Si: the Si(001) surface with 2 Sn and 1 H added, structure 4588c7 by PBEsol → energy relative to the initial configuration -0.40 eV